Computed values

[PET-MAD-S 1.6+D3(BJ) (machine-learned potential)] ordered In0.2Ga0.8N (R3m): bulk modulus B = 179 GPa
[OFR2] ScNbSn (P4/nmm): density of states within about 0.2 eV of the Fermi energy = 0.999 states/eV per atom
[DFT-r2SCAN] Sr2AgMg (P4/mmm): calculated band gap = 0.00 eV
[DFT-HSE06] InGa3P2Sb2 (Pm), uniaxially strained by -4.5% along [100]: softest optical mode frequency at q = 0 (negative if unstable) = 16.29 cm-1